Simulation summary

[HSE06] monoclinic hafnium oxide in P2₁/c, S-W pair (S_O–W_Hf), charge -1, spin 3/2, on the O site with 3 Hf at a mean 2.08 Å, about C1 symmetry, nucleus: W with 5 O at 2.02 to 2.20 Å and 1 S at 2.29 Å, part of the defect and with the most spin (remark: transition-metal guests' couplings missed their lab check; much of the isotropic part may be the PAW potential's error; the PAW potential made test molecules' isotropic parts too large; the orbital term is left out, and may be large; the isotropic part lacks core polarization; in a test radical the isotropic part was over 25% off the all-electron value): tungsten-183 isotropic HFCC = -137 MHz